Simulation summary

Q: What does r²SCAN give for As_Se in Sn2CdSeTe2 [P3m1] (site fraction 1/4) (remark: doubtful)?
A: The D(E) averaged from about 0.4 eV below to about 0.4 eV above E_F is 0.223 states/eV per atom.

Task: estimate the GGA-PBE result for the chromium molybdenum tungsten nitride Cr2MoWN4 [P2/m].
Answer: D(E) averaged from about 0.4 eV below to about 0.4 eV above E_F 0.675 states/eV per atom and excess enthalpy over a mechanical mixture of P-3m1 CrMoN2 and P-3m1 CrWN2 -2.657 meV atom⁻¹

Q: What does GGA-PBEsol give for WMo [Ama2]?
A: The D(E) averaged from about 0.4 eV below to about 0.4 eV above E_F is 0.531 states/eV per atom.

Q: What does LDA give for N_i^0 in α-Zr [P63/mmc] (supercell of 36 atoms)?
A: The D(E) averaged from about 0.4 eV below to about 0.4 eV above E_F is 1.075 states/eV per atom.

Q: What does LDA give for Sc_Zr in C15 ZrNi2 (25% Sc substitution)?
A: The D(E) averaged from about 0.4 eV below to about 0.4 eV above E_F is 0.910 states/eV per atom.

Q: What does GGA-PBE give for Al_Ru^0 in intermetallic RuCu2Al6 [P-3m1] (supercell of 36 atoms)?
A: The D(E) averaged from about 0.4 eV below to about 0.4 eV above E_F is 0.343 states/eV per atom.

Task: estimate the GFN1-xTB (tight binding) result for GeSi8C3 [Cm].
Answer: D(E) averaged from about 0.4 eV below to about 0.4 eV above E_F 0.160 states/eV per atom

Q: What does WC give for Ti2NbCN2 [P3m1]?
A: The D(E) averaged from about 0.4 eV below to about 0.4 eV above E_F is 0.397 states/eV per atom.

Q: What does LAK give for O_N (site 1 of 3) in Hf3CN2 [P2/m] (12.5% O substitution)?
A: The D(E) averaged from about 0.4 eV below to about 0.4 eV above E_F is 0.252 states/eV per atom.

Task: estimate the GGA-PBE result for L21 ScCu2In.
Answer: D(E) averaged from about 0.4 eV below to about 0.4 eV above E_F 0.355 states/eV per atom

Task: estimate the r²SCAN result for Mo_W (next to 1 Ge and 9 Si) in W3GeSi5 [Fmm2] (site fraction 1/9).
Answer: D(E) averaged from about 0.4 eV below to about 0.4 eV above E_F 0.112 states/eV per atom

Task: estimate the LDA result for MoN [P63/mmc] (under -0.8% of biaxial strain in the (0001) plane).
Answer: D(E) averaged from about 0.4 eV below to about 0.4 eV above E_F 0.407 states/eV per atom